{"compound": "orthorhombic Hf4InNb4Zn", "space_group": "Cmmm", "method": "r2SCAN", "mean atomic volume [A^3/atom]": 19.6}
{"compound": "BaAl3", "space_group": "Pmmm", "method": "r2SCAN", "mean atomic volume [A^3/atom]": 23.8}
{"compound": "orthorhombic GeSi5", "space_group": "Imm2", "system": "uniaxial strain ∥ [010]: -0.75%", "method": "r2SCAN", "mean atomic volume [A^3/atom]": 20.4}
{"compound": "cubic Ge4Mg3Zn5", "space_group": "P-43m", "method": "LDA", "mean atomic volume [A^3/atom]": 18.1}
{"compound": "cubic OSr3Zn", "space_group": "Pm-3m", "method": "SevenNet-0 (machine-learned potential)", "mean atomic volume [A^3/atom]": 27.8}
{"compound": "ZrSnO4", "space_group": "I-4m2", "system": "+2.4% biaxial strain in the (001) plane", "method": "rigid-ion Morse (force field)", "mean atomic volume [A^3/atom]": 14.1}
{"compound": "trigonal Al3BN3P", "space_group": "P3m1", "method": "PET-OMat-S (machine-learned potential)", "mean atomic volume [A^3/atom]": 11.1}
{"compound": "trigonal HgPbS", "space_group": "P3m1", "method": "MS0", "mean atomic volume [A^3/atom]": 28.7}
{"compound": "rhombohedral aluminium monoxycarbide (Al2CO)", "space_group": "R-3m", "method": "HSE06", "mean atomic volume [A^3/atom]": 9.9}
{"compound": "InGa3As3P", "space_group": "Pm", "method": "r2SCAN", "mean atomic volume [A^3/atom]": 23.5}
{"compound": "orthorhombic La2PRu", "space_group": "Amm2", "method": "r2SCAN", "mean atomic volume [A^3/atom]": 24.0}
{"compound": "MgAlIn2", "space_group": "I-4m2", "method": "MACE-MPA-0 (machine-learned potential)", "mean atomic volume [A^3/atom]": 22.9}
{"compound": "Hf2GaSb3", "space_group": "P-4m2", "method": "PET-OMat-S (machine-learned potential)", "mean atomic volume [A^3/atom]": 22.4}
{"compound": "tetragonal Co2FeRuSc2Zr2", "space_group": "I4mm", "system": "(001) plane strained biaxially by +1.2%", "method": "PET-OMat-S (machine-learned potential)", "mean atomic volume [A^3/atom]": 16.4}
{"compound": "hexagonal AlMoNTi", "space_group": "P-6m2", "method": "r2SCAN", "mean atomic volume [A^3/atom]": 13.0}
{"compound": "tetragonal C2GaSc4ZnZr2", "space_group": "I4/mmm", "method": "r2SCAN-L", "mean atomic volume [A^3/atom]": 17.9}